DFT results

Compound	Symmetry	Method	Result
intermetallic YPtGa2Al4	P4/mmm, no. 123	DFT-r2SCAN	electrons per atom (filled shells, Y 4d) 2.0; band centre from the Fermi level (filled shells, Y 4d) -2.70 eV; electrons per atom (filled shells, Pt 5d) 9.0; band centre from the Fermi level (filled shells, Pt 5d) -4.96 eV; electrons per atom (filled shells, Ga 4s) 1.0; band centre from the Fermi level (filled shells, Ga 4s) -7.55 eV
YSc5Al6	Immm	DFT-r2SCAN	interband ε2 (3 eV) 14; interband ε2 (5 eV) 5.6
CdBeSe2	Pmc21	DFT-r2SCAN	hole mass (along a) 0.24 m_e; hole mass (along b) 1.9 m_e; hole mass (along c) 2.0 m_e
HfNi12Zn2Ga	P4/mmm	DFT-r2SCAN	nearest neighbours (Ni–Ni) 2.48 Å; nearest neighbours (Ni–Ga) 2.49 Å; nearest neighbours (Ni–Zn) 2.49 Å; nearest neighbours (Hf–Ni) 2.55 Å